PBEsol run on Ge(100)-(2×1) with 0.5 ML SH and 0.5 ML H (one of each on every dimer, SH all on one side of the row), band of the Hf-N stretch of N bonded to two C and Hf (mixed with the rock of CH3 bonded to N; symmetric N-C stretch of CH3 bonded to N; 2 modes per cell) at the reacting site after the step S-H* + Hf(NMe2)4 → S-Hf(NMe2)3* + HNMe2, computational cell 1.3 nm² in area (remark: the product may have lower forms) finished: harmonic freq. (intensity-weighted avg.) = 528 cm^-1